| Formula | Symmetry | Theory | Result | expt. |
|---|---|---|---|---|
| chalcopyrite silver indium telluride | - | DFT (r2SCAN) | formation energy -0.38 eV per atom | formation enthalpy -123 kJ/mol |
| AgAl5Te8 | P-42m | HSE06 with spin-orbit coupling where it matters, averaged at 300 K, over all directions | mean hole mass in HSE06 0.86 mₑ | - |